First-principles data

Crystal & Space group & Functional & Lowest optical-branch frequency at the BZ center (negative for an imaginary mode) [cm-1] \\
\hline
Hg2Zn4SeTe5 & P3m1 & DFT-PBEsol & 17.88 \\